When NaAcS2 (R-3m) is calculated with r2SCAN+rVV10, the B0 is 39 GPa.

When C14 ScFe2 (P63/mmc) is calculated with DFT (r2SCAN), the B0 is 111 GPa.

When α2-Ti3Ga is calculated with DFT (r2SCAN), the B0 is 125 GPa.

When Sc2MgO (R-3m) is calculated with DFT (r2SCAN), the B0 is 81 GPa.